Crystal  Symmetry  Theory  Remark  Mean electron effective mass [electron masses]
SrV2O6  C2/c  r2SCAN  -  2.51
BaCuSbTe3  P21/m  WC  -  0.19
In3Ga5Al2P6As4  C2  SG4  -  0.09
RaCoO6At  P312  LDA  -  1.02
CaGe2O5  Pbam  r2SCAN  -  0.32
Ni2PtF8  C2/m  PBEsol  not the ground state; doubtful  1.72
ordered RbAlSe1.5S0.5  P1  TASK  -  0.73
MgZnSiO4  Cm  r2SCAN  -  0.40